Calculated properties

## ZrGeO<sub>4</sub> in P4/nbm
TASK results
electron effective mass m*: 1.22 m₀

## ZrSi<sub>3</sub>O<sub>8</sub> in C2
GGA-PBE results
electron effective mass m*: 0.72 m₀